Computed values

Calculations on CV2 [P-3m1] with OFR2 yield a density of states within about 0.4 eV of the Fermi level of 0.559 states/eV per atom. With r²SCAN, we obtain for Ba6SrMg2Ca3 [Imm2] a density of states within about 0.4 eV of the Fermi level of 1.175 states/eV per atom, a shear modulus (Hill average) of 7.48 GPa, a Young's modulus (Hill average) of 18.59 GPa, a highest zone-centre vibration of the computed cell of 131.2 cm⁻¹, an energy of mixing from Ba2SrCa and Ba2MgCa in the F-43m structure of 27.16 meV/atom and a Poisson's ratio (Hill average) of 0.242. With r2SCAN+SOC, we obtain for ZrNbGa [I4/mmm] a density of states within about 0.4 eV of the Fermi level of 0.746 states/eV per atom. With AM05, we obtain for SrMgAuSi2 [F222] a density of states within about 0.4 eV of the Fermi level of 0.235 states/eV per atom. Calculations on YNi4Sn [Cmmm] with r2SCAN+rVV10 yield a density of states within about 0.4 eV of the Fermi level of 0.756 states/eV per atom. With rev-vdW-DF2, we obtain for SrMgPdSnGe [C2221] a density of states within about 0.4 eV of the Fermi level of 0.423 states/eV per atom. With r2SCAN+SOC, we obtain for In4Al2N5Sb [P3m1] (remark: doubtful) a density of states within about 0.4 eV of the Fermi level of 0.125 states/eV per atom. With r²SCAN, we obtain for Ru6Zn2Si3Ge [I4mm] a density of states within about 0.4 eV of the Fermi level of 0.560 states/eV per atom and a highest zone-centre vibration of the computed cell of 369.7 cm⁻¹. With v2-sregTM, we obtain for Mg2Y6Ga3Si [I4mm] (biaxially strained by -2.4% in the (001) plane, cell otherwise fixed) a density of states within about 0.4 eV of the Fermi level of 0.607 states/eV per atom. With rev-vdW-DF2, we obtain for Ti4ZrV3C4 [R3m] a density of states within about 0.4 eV of the Fermi level of 0.801 states/eV per atom. With r2SCAN+D3(BJ), we obtain for ZrPtSe2Te2 [Pm] a density of states within about 0.4 eV of the Fermi level of 0.166 states/eV per atom. Calculations on Ru4CuPtAl6 [C2/m] with PBEsol yield a density of states within about 0.4 eV of the Fermi level of 0.212 states/eV per atom, a shear modulus (Hill average) of 118.8 GPa, a Young's modulus (Hill average) of 298.6 GPa, a highest zone-centre vibration of the computed cell of 372.1 cm⁻¹, an energy of mixing from Ru2PtAl3 and Ru2CuAl3 in the Cmmm structure of -16.88 meV/atom and a Poisson's ratio (Hill average) of 0.256.